DFT results

According to HSE06 hybrid DFT, In₃Al₂P₂As₃ (Imm2, No. 44) has an atomic volume of 25.0 Å³/atom.